1. SiO2 in P3121, α-quartz structure, in shear on (01-11) along [-12-1-3], other stresses relaxed: r2SCAN (remark: the indices depend on the axes' setting, which may be turned 180° about c from the usual one) distance between the Si-O neighbours that the load stretches most (at 38.5% shear strain) 1.651 Å, distance between the Si-O neighbours that the load stretches most (at 42% shear strain) 1.657 Å, distance between the Si-O neighbours that the load stretches most (at 43% shear strain) 1.657 Å, distance between the Si-O neighbours that the load stretches most (at 43.8% shear strain) 1.659 Å, distance between the Si-O neighbours that the load stretches most (at 44.6% shear strain) 1.659 Å, distance between the Si-O neighbours that the load stretches most (at 45.5% shear strain) 1.643 Å